[r2SCAN+rVV10] O-precovered Ru(0001) (0.25 ML, hcp sites, 2×2), F atom (bonded to Ru of the surface; one of 2 alike) of reacted XeF2 (split into Xe (on Ru) and 2 × F (on Ru)), coverage = 0.99/nm2 (remark: other products may be lower): F–Ru(surf) bond length = 1.92 Å, Δz above the uppermost heavy atom of the adsorbate-free surface = 0.7 Å